At the PBEsol on rescaled r²SCAN geometries level, RuSi (space group Pm-3m) (remark: not checked against measurements) shows a bulk Sharvin conductance per unit area in the [10-1] direction at room temperature of 0.451 ×10¹⁵ S/m².
At the r²SCAN+rVV10 level, a free-standing (011) film of 8 cation layers cut from polar orthorhombic (Pca21) ZrO2 (polar axis c, with 1 NH3 taken up on each face per 38 Å² cell) (remark: not checked against measurements; it may have no barrier to the lower form; only metastable) shows a CN_eff (cation layer 1 from the polarization's positive face) of 5.8, a CN_eff (cation layer 2 from the polarization's positive face) of 6.9, a CN_eff (cation layer 3 from the polarization's positive face) of 6.3, a CN_eff (cation layer 4 from the polarization's positive face) of 6.4, a CN_eff (cation layer 5 from the polarization's positive face) of 6.3 and a CN_eff (cation layer 6 from the polarization's positive face) of 6.6.
At the LAK + Boltzmann transport level, Si-terminated fluorite NiSi2(111) with a flat, clean surface (cleavage plane chosen to leave the surface layer 0.78 Å above the adjacent (Ni) layer, 151 Å² in-plane cell) (remark: the same calculation in r2SCAN missed its lab check on pure metals) shows a surface diffuseness 1 − p (0 = fully specular) of 0.510, a thickness-normalised excess resistivity Δρ·d for one surface of a thick film of 15.99 μΩ cm nm, a complement of the specularity parameter, 1 - p, before structural relaxation (0 for specular scattering) of 0.512 and a surface-scattering contribution to the resistivity–thickness product per surface, thick-film limit, for fully diffuse scattering (p = 0) of 31.33 μΩ cm nm.
According to PBE0-D3(BJ), the gas-phase reaction ZrCp(NEt2)3 → ZrCp(NEt2)2 + NEt2 has an interatomic distance from zirconium to the nitrogen atom of the leaving ligand in the reactant of 2.086 Å, a total Mayer-Wiberg bond order to the leaving ligand of 0.91, a k<sub>rel</sub> (relaxed force constant) of the bond undergoing dissociation of 248 N/m, a Q<sub>Bader</sub>(L), L = leaving ligand, reactant geometry of -0.61 e and an electronic dissociation energy to unrelaxed fragments of 381 kJ mol⁻¹.